DFT results

tetragonal Sc4AgAu5 (P4/mmm, tetragonal) was studied in DFT-r2SCAN, where its ħω_p (intraband, unscreened) equals 4.92 eV, its unscreened plasma energy (minimum over polarisation directions) equals 4.75 eV, its lowest plasmon energy ħω_pl equals 11.61 eV, its LSPR quality factor −ε′/ε″ (λ = 633 nm) equals 0.35, its αs (opaque sample) equals 42 % and its luminous transmittance of a 10 nm thick film equals 46 %.

Within DFT-r2SCAN, cubic Os3Sn7 (Im-3m, cubic) is found to have a ħω_p (intraband, unscreened) of 2.58 eV, a lowest plasmon energy ħω_pl of 16.95 eV, an αs (opaque sample) of 52 %, a luminous transmittance of a 10 nm thick film of 39 % and a mean ε2 over 800–2500 nm (interband only, no Drude term) of 29.

monoclinic Sc6Ge2PSe3 (C2/m, monoclinic) was studied in DFT-r2SCAN, where its ħω_p (intraband, unscreened) equals 3.22 eV, its unscreened plasma energy (minimum over polarisation directions) equals 2.99 eV, its lowest plasmon energy ħω_pl equals 17.68 eV, its onset of interband transitions equals 0.49 eV, its αs (opaque sample) equals 59 % and its luminous transmittance of a 10 nm thick film equals 38 %.

hexagonal LaMgAg (P-62m, hexagonal) was studied in DFT-r2SCAN, where its ħω_p (intraband, unscreened) equals 3.14 eV, its unscreened plasma energy (minimum over polarisation directions) equals 2.67 eV, its LSPR quality factor −ε′/ε″ (λ = 633 nm) equals 0.65, its αs (opaque sample) equals 35 %, its luminous transmittance of a 10 nm thick film equals 34 % and its mean ε2 over 800–2500 nm (interband only, no Drude term) equals 41.

rhombohedral Y2InC (R-3m, rhombohedral) was studied in DFT-r2SCAN, where its ħω_p (intraband, unscreened) equals 3.38 eV, its unscreened plasma energy (minimum over polarisation directions) equals 1.96 eV, its lowest plasmon energy ħω_pl equals 12.25 eV, its αs (opaque sample) equals 51 %, its luminous transmittance of a 10 nm thick film equals 40 % and its bandwidth of hyperbolic dispersion equals 0.00 eV.

TiFeAl2 (F-43m) was studied in DFT-r2SCAN, where its ħω_p (intraband, unscreened) equals 1.61 eV, its lowest plasmon energy ħω_pl equals 18.13 eV, its αs (opaque sample) equals 45 %, its luminous transmittance of a 10 nm thick film equals 22 % and its mean ε2 over 800–2500 nm (interband only, no Drude term) equals 32.

Ca2PtIn (P4/mmm) was studied in DFT-r2SCAN, where its ħω_p (intraband, unscreened) equals 5.90 eV, its unscreened plasma energy (minimum over polarisation directions) equals 5.71 eV, its lowest plasmon energy ħω_pl equals 11.21 eV, its LSPR quality factor −ε′/ε″ (λ = 633 nm) equals 1.7, its αs (opaque sample) equals 28 % and its luminous transmittance of a 10 nm thick film equals 51 %.

Within DFT-r2SCAN, tetragonal Ta2PtAl (P4mm, tetragonal) is found to have a ħω_p (intraband, unscreened) of 4.02 eV, an unscreened plasma energy (minimum over polarisation directions) of 3.93 eV, a lowest plasmon energy ħω_pl of 21.54 eV, an αs (opaque sample) of 41 %, a luminous transmittance of a 10 nm thick film of 17 % and a bandwidth of hyperbolic dispersion of 0.00 eV.

Within DFT-r2SCAN, LiAuSb (F-43m) is found to have a ħω_p (intraband, unscreened) of 6.15 eV, a lowest plasmon energy ħω_pl of 2.36 eV, a transparency window width above the plasmon energy of 0.00 eV, a LSPR quality factor −ε′/ε″ (λ = 633 nm) of 2.5, an αs (opaque sample) of 34 % and a luminous transmittance of a 10 nm thick film of 83 %.

cubic ScWCr4 (F-43m, cubic) was studied in DFT-r2SCAN, where its ħω_p (intraband, unscreened) equals 4.49 eV, its lowest plasmon energy ħω_pl equals 10.58 eV, its αs (opaque sample) equals 37 %, its luminous transmittance of a 10 nm thick film equals 9 % and its mean ε2 over 800–2500 nm (interband only, no Drude term) equals 30.

Within DFT-r2SCAN, hexagonal Sc4MgC2Te (P-6m2, hexagonal) is found to have a ħω_p (intraband, unscreened) of 2.58 eV, an unscreened plasma energy (minimum over polarisation directions) of 0.41 eV, a lowest plasmon energy ħω_pl of 13.73 eV, an αs (opaque sample) of 51 %, a luminous transmittance of a 10 nm thick film of 38 % and a bandwidth of hyperbolic dispersion of 0.30 eV.

Within DFT-r2SCAN, orthorhombic CrAlGe (Fdd2, orthorhombic) is found to have a ħω_p (intraband, unscreened) of 2.78 eV, an unscreened plasma energy (minimum over polarisation directions) of 2.51 eV, a lowest plasmon energy ħω_pl of 18.19 eV, an αs (opaque sample) of 49 %, a luminous transmittance of a 10 nm thick film of 21 % and a bandwidth of hyperbolic dispersion of 0.00 eV.

YNb2Co2 (I4/mmm) was studied in DFT-r2SCAN, where its ħω_p (intraband, unscreened) equals 4.51 eV, its lowest plasmon energy ħω_pl equals 14.35 eV, its αs (opaque sample) equals 45 %, its luminous transmittance of a 10 nm thick film equals 18 %, its bandwidth of hyperbolic dispersion equals 0.00 eV and its mean ε2 over 800–2500 nm (interband only, no Drude term) equals 24.

Within DFT-r2SCAN, tetragonal Ti4NbCo5 (P4/mmm, tetragonal) is found to have a ħω_p (intraband, unscreened) of 3.84 eV, an unscreened plasma energy (minimum over polarisation directions) of 2.90 eV, a lowest plasmon energy ħω_pl of 15.99 eV, an αs (opaque sample) of 47 %, a luminous transmittance of a 10 nm thick film of 21 % and a bandwidth of hyperbolic dispersion of 0.00 eV.

monoclinic La6GeAs2S3 (C2/m, monoclinic) was studied in r2SCAN+rVV10, where its ħω_p (intraband, unscreened) equals 3.57 eV, its lowest plasmon energy ħω_pl equals 11.50 eV, its αs (opaque sample) equals 66 %, its luminous transmittance of a 10 nm thick film equals 58 %, its bandwidth of hyperbolic dispersion equals 0.00 eV and its mean ε2 over 800–2500 nm (interband only, no Drude term) equals 3.2.

Within DFT-r2SCAN, tetragonal La2ScZrO (P4/mmm, tetragonal) is found to have a ħω_p (intraband, unscreened) of 2.95 eV, an unscreened plasma energy (minimum over polarisation directions) of 2.88 eV, a lowest plasmon energy ħω_pl of 9.70 eV, a LSPR quality factor −ε′/ε″ (λ = 633 nm) of 0.40, an αs (opaque sample) of 38 % and a luminous transmittance of a 10 nm thick film of 26 %.